First-principles data

crystal  symmetry  method  energy of formation [eV/atom]
rhombohedral NaBiTe₂  R-3m, rhombohedral  r²SCAN+rVV10  -0.65
trigonal Li₂LaAs₂  P-3m1, trigonal  r2SCAN meta-GGA  -1.05
LiGa(PO4)F  P-1  r2SCAN meta-GGA  -2.53
monoclinic Na₂SrNiF₆  P2₁/c, monoclinic  r2SCAN meta-GGA  -3.07
hexagonal Na₂PtBe  P6₃/mmc, hexagonal  r²SCAN+rVV10  -0.18
tetragonal FeI₂F  P4₂/mmc, tetragonal  r²SCAN+rVV10  -1.04
tetragonal Li₄TiO₄ (lithium orthotitanate)  P4/nmm, tetragonal  HSE06 hybrid DFT  -2.32
monoclinic MnTa₂O₆ (manganese tantalate)  C2/m, monoclinic  DFT (PBE)  -2.49
rhombohedral VCO₃  R-3c, rhombohedral  DFT (PBE)  -1.52
Cs2PtIrO4  C2/m  r2SCAN meta-GGA  -1.11
monoclinic Np₂Tc₃Si₄  P2₁/c, monoclinic  r2SCAN meta-GGA  -0.65
monoclinic ordered LiIn₀.₅Ga₀.₅S₂  Pc, monoclinic  r2SCAN meta-GGA  -1.16